- indium fluoride (InF3) (space group Fm-3m, no. 225): r2SCAN energy of formation -2.3 eV per atom [measured: InF3 (R-3c): formation enthalpy = -1189 kJ/mol]
- Hg3Zn3S5Se (space group P3m1, no. 156): PBEsol energy of formation -0.4 eV per atom